DFT results

1. RuSeTe (P2_13), (201) facet: r²SCAN surface formation energy 1.23 J/m2